DFT results

1. polar orthorhombic (Pca21) Hf₀.₅Zr₀.₅O₂ with Ba on 3.12% of the cation sites and W on 3.12% of the cation sites, stress-free, one quasi-random Hf15Zr15BaWO64 cell, uniform polarization reversal with oxygen crossing the cation planes, through Pbcm: r2SCAN+rVV10 (remark: not checked against measurements) switching barrier 133.2 meV per formula unit, energy of the reversed state relative to the start, with the dopants left in place 1.9 meV per formula unit, spontaneous polarization (half the charge switched along c) 67.3 μC/cm²
2. La,Cl-codoped polar orthorhombic ZrO₂ (Pca2₁) with La on 3.12% of cation sites and Cl on 1.56% of anion sites, stress-free, one quasi-random Zr31LaO63Cl cell, lowest unconstrained path found for polarization reversal in 32 formula units: HSE06 on r2SCAN+rVV10 geometries (remark: not checked against measurements; the saddle is unconfirmed) switching barrier 41.2 meV per formula unit
3. wurtzite AlN with Zn on 16.7% of the cation sites and Ti on 16.7% of the cation sites, (0001) film at -1% biaxial strain, one quasi-random Al32Zn8Ti8N48 cell, lowest unconstrained path found for polarization reversal in 48 formula units: HSE06 on r2SCAN+rVV10 geometries (remark: not checked against measurements) switching barrier 84.9 meV per formula unit
4. polar Pca2₁ phase of Hf₀.₇₅Zr₀.₂₅O₂ with 12.5 cat.% Gd and compensating vacancies on 3.12% of O sites, stress-free, one quasi-random Hf21Zr7Gd4O62 cell, uniform polarization reversal with the polar and spacer layers swapping roles: DFT-LDA (remark: not checked against measurements; includes an atom's hop to another site) switching barrier 41.9 meV per formula unit, energy of the reversed state relative to the start, with the dopants left in place 37.7 meV per formula unit, spontaneous polarization (half the charge switched along c) 43.7 μC/cm²
5. w-Zn₀.₆₇Mg₀.₃₃O with Li at 8.33% of the metal sites and charge-balancing vacancies at 4.17% of the O sites, stress-free, one quasi-random Zn28Mg16Li4O46 cell, uniform polarization reversal through the layered hexagonal structure: r2SCAN+rVV10 (remark: not checked against measurements) switching barrier 37.4 meV per formula unit, energy of the reversed state relative to the start, with the dopants left in place 11.0 meV per formula unit, spontaneous polarization (half the charge switched along c) 73.9 μC/cm²